TiIr2Ga [I4/mmm, tetragonal], uniaxially strained by -3% along [001]
functional: PET-OMat-S (machine-learned potential)
volume: 14.5 Å³/atom

MnFeSn [Pnma, orthorhombic]
functional: PET-OMat-S (machine-learned potential)
volume: 15.6 Å³/atom

Ga3AlPAs3 [P3m1, trigonal]
functional: PBEsol
volume: 22.1 Å³/atom

CrIBr2 [C2], no spin
functional: rVV10
volume: 27.1 Å³/atom

La2Cu2Au3 [C2/m, monoclinic]
functional: PBEsol
volume: 20.1 Å³/atom

PbCd3S4 [Pm]
functional: TM
remark: doubtful: it relaxed to a cell whose proportions differ from the given one's by over 8%
volume: 25.9 Å³/atom

Ca3SnF2 [Cmcm], at 1.5 GPa
functional: HSE06
volume: 22.4 Å³/atom

In5AlN4Sb2 [P3m1, trigonal]
functional: PET-OMAD-S (machine-learned potential)
volume: 19.0 Å³/atom

Zr3ScPt4Pd8 [I4/mmm, tetragonal]
functional: PET-OMat-S (machine-learned potential)
volume: 16.3 Å³/atom

RhNiZnGa [F-43m, cubic], under biaxial strain of +1.2% in the (110) plane
functional: r2SCAN
volume: 12.8 Å³/atom

Pb3SnS3Se [R3m, rhombohedral]
functional: PBEsol
volume: 25.8 Å³/atom

Ru3Co2Rh3 [Pmm2, orthorhombic], P = 5 GPa
functional: BEEF-vdW
remark: doubtful
volume: 13.1 Å³/atom

CsInZnSe2 [Cmme]
functional: MACE-MPA-0 (machine-learned potential)
volume: 36.7 Å³/atom

Au3NbTe4 [Ima2, orthorhombic]
functional: r2SCAN
volume: 28.3 Å³/atom

PbCdSeTe [P2/m]
functional: PBEsol
volume: 27.8 Å³/atom

Zn4S2SeTe [P3m1, trigonal], uniaxially strained by +1% along [0001]
functional: Stillinger-Weber (force field)
volume: 23.1 Å³/atom